Ba2ZrS4 (#62), no spin by r2SCANh → V/N 30.3 A^3/atom
Th3Ni3Sb4 (I-43d), (310) surface, no spin by r2SCAN+rVV10 (remark: may be polar) → surface formation energy 1.64 J/m2
Gd2AgIn3(012) (#25) by r2SCAN → surface formation energy 1.04 J/m2
ZrW2 (#227) by RPBE (remark: +1.47 eV and +1.83 eV on other faces) → hydrogen adsorption energy minus chlorine adsorption energy calculated with the RPBE functional 1.54 eV
MnCu8(301) (#139) by r2SCAN → E_ads(H) from r2SCAN -0.42 eV, E_ads(O) from r2SCAN -0.10 eV, difference in adsorption energies (H minus O) at the r²SCAN level -0.32 eV
CaAuBi (#216) by r2SCAN → modulus of elasticity in shear 27.4 GPa, tensile modulus 71.1 GPa
Ti3Zn3O (#227) by PBEsol → formation energy from the elements -1.01 eV per atom
alpha-MoSi2 by r2SCAN+rVV10 → net spin moment 0.00 Bohr magnetons per atom